Computed values

- Si(001)-(2×1) surface terminated with hydrogen except at the reaction site, band of the scissor of AsH2 bonded to Ge (one mode per cell) at the reacting site after the step AsH3(g) → AsH2* + H* (at the two atoms of one dimer (bare Ge and bare Ge)), 2.4 nm² per periodic cell: r2SCAN+rVV10 (remark: not checked against measurements; this method's intensities are noisy on Si and Ge, and weak ones by twofold or more; the product may have lower forms) out-of-plane IR intensity per cell 0.5 km/mol
- zinc-blende ZnS(110) with 1 ML of H2S (one per surface Zn), one-third dissociated into SH and H, band of the S-H stretch of SH2 bonded to Zn (the 6th highest in wavenumber of 6 such; one mode per cell), 1.2 nm² per periodic cell: r2SCAN+rVV10 (remark: not checked against measurements) out-of-plane IR intensity per cell 0.1 km/mol
- H-terminated Si0.5Ge0.5(100)-(2×1) (one H per dimer atom), band of the Si-Si stretch of Si bonded to three C and Si (mixed with the motion of the slab's own bonds; one mode per cell) at the reacting site after the step Si-H* + SiMe3(NMe2) → Si-SiMe3* + HNMe2, 1.2 nm² per periodic cell: rev-vdW-DF2 (remark: not checked against measurements; one random arrangement of the alloy; the product may have lower forms) out-of-plane IR intensity per cell 0.1 km/mol
- Ge(100)-(2×1):H with one H bonded to each Ge of every dimer, band of the antisymmetric C-H stretch of CH3 bonded to N (6 modes per cell) at the reacting site after the step Ge-H* + Hf(NEtMe)4 → Ge-Hf(NEtMe)3* + HNEtMe, 1.3 nm² per periodic cell: r2SCAN+rVV10 (remark: not checked against measurements; this method's intensities are noisy on Si and Ge, and weak ones by twofold or more; the product may have lower forms) out-of-plane IR intensity per cell 27 km/mol
- (10-10) surface of AlN with one NH2 group bonded to each outermost aluminum and one hydrogen atom to each outermost nitrogen, band of the antisymmetric N-H stretch of hydrogen-bonded NH2 bonded to Al (one mode per cell) at the reacting site after the step N-H* + Hf(NMe2)4 → N-Hf(NMe2)3* + HNMe2, 0.9 nm² per periodic cell: PBEsol (remark: not checked against measurements; the product may have lower forms) out-of-plane IR intensity per cell 7.3 km/mol
- clean Si0.25Ge0.75(001)-2×1, band of the Si-H stretch of SiH3 bonded to Si (the higher in wavenumber of 2 such; one mode per cell) at the reacting site after the step Si2H6(g) → Si2H5* + H* (at the two atoms of one dimer (bare Si and bare Si)), 2.5 nm² per periodic cell: PBEsol (remark: not checked against measurements; the product may have lower forms; rough, from few k-points) in-plane IR intensity per cell (x + y) 7.7 km/mol
- amorphous SiO2 surface model (OH coverage = 4.1 nm⁻²), band of the bend of CH bonded to two C and Hf (the 5th highest in wavenumber of 6 such; 2 modes per cell) at the reacting site after the step O-H* + O-Hf(C5H5)(NMe2)2* → (O)2Hf(C5H5)(NMe2)* + HNMe2 (earlier: HfCp(NMe2)3 binds at O-H and loses NMe2 as HNMe2), 1.5 nm² per periodic cell: r2SCAN+rVV10 (remark: not checked against measurements; one small patch, and a learned potential made the glass; the product may have lower forms) out-of-plane IR intensity per cell 1.6 km/mol
- bare (0001) facet of β-phase Si3N4, band of the umbrella of CH3 bonded to N (4 modes per cell) at the reacting site after the step Hf(NEtMe)4 → Hf(NEtMe)3* + NEtMe*, 1.5 nm² per periodic cell: rev-vdW-DF2 (remark: not checked against measurements; the product may have lower forms) out-of-plane IR intensity per cell 4.0 km/mol
- hydroxylated (-111) surface of monoclinic ZrO2 with 4.5 bridging OH groups per nm², band of the bend of OH bonded to two Zr (the higher in wavenumber of 2 such; 6 modes per cell), 1.3 nm² per periodic cell: PBEsol (remark: not checked against measurements; rough, from few k-points) in-plane IR intensity per cell (x + y) 790 km/mol
- otherwise H-covered 4H-SiC(000-1) with bilayer steps, band of the bend of CH bonded to three Si (2 modes per cell) at the reacting site after the step SiH4(g) → SiH3* + H* (at an atom of a step's edge and the lower terrace's nearest (bare Si and bare C); with very narrow terraces), 2.6 nm² cell: PBEsol (remark: not checked against measurements; the product may have lower forms; rough, from few k-points) in-plane IR intensity per cell (x + y) 520 km/mol
- α-Al2O3(0001) (hydroxylated, bridging OH: 15.3 nm⁻²), band of the wag of SiH2 bonded to Cl and O (mixed with the scissor of SiH2 bonded to Cl and O; bend of OH bonded to two Al; one mode per cell) at the reacting site after the step O-H* + SiH2Cl2 → O-SiH2Cl* + HCl, 1.4 nm² per periodic cell: PBEsol (remark: not checked against measurements; the product may have lower forms; rough, from few k-points) in-plane IR intensity per cell (x + y) 230 km/mol
- hydroxylated m-HfO2(-111) surface (OH coverage: 2.3 nm⁻² terminal, 2.3 nm⁻² bridging), band of the bend of OH bonded to two Hf (the highest in wavenumber of 5 such; one mode per cell) at the reacting site after the step O-HfCl3* + H2O → O-HfCl2(OH)* + HCl (earlier: HfCl4 binds at O-H and loses Cl as HCl), 1.3 nm² per periodic cell: r2SCAN+rVV10 (remark: not checked against measurements; the product may have lower forms) out-of-plane IR intensity per cell 56 km/mol
- pristine Cu(111), band of the antisymmetric C-H stretch of CH2 bonded to C and S (mixed with the antisymmetric C-H stretch of CH3 bonded to C; one mode per cell) at the reacting site after the step EtSH → SEt* + H* (EtSH dissociates at a bond to H), 0.9 nm² per periodic cell: PBEsol (remark: not checked against measurements; the product may have lower forms) out-of-plane IR intensity per cell 9.2 km/mol
- hydrogen-terminated diamond (111) surface with one H on each surface C, band of the antisymmetric C-H stretch of CH3 bonded to Si (6 modes per cell) at the reacting site after the step C-H* + SiMe3(NMe2) → C-SiMe3* + HNMe2, 0.9 nm² per periodic cell: PBEsol (remark: not checked against measurements; the product may have lower forms) out-of-plane IR intensity per cell 17 km/mol
- hydroxylated wurtzite ZnO(10-10), with 3.0 terminal OH, 3.0 bridging OH and 3.0 H2O per nm², band of the Zn-O stretch of OH2 bonded to Zn (mixed with the skeletal bend at Zn bonded to four O; 4 modes per cell), 1.3 nm² cell: r2SCAN+rVV10 (remark: not checked against measurements) out-of-plane IR intensity per cell 24 km/mol
- hydroxyl-bearing (111) face of In2O3 (bixbyite structure) with 3.4 OH per nm² in bridging sites, band of the bend of OH bonded to three In (the higher in wavenumber of 2 such; 3 modes per cell) at the reacting site before the step O-H* + HfCl4 → O-HfCl3* + HCl, 1.8 nm² per periodic cell: r2SCAN+rVV10 (remark: not checked against measurements) out-of-plane IR intensity per cell 0.2 km/mol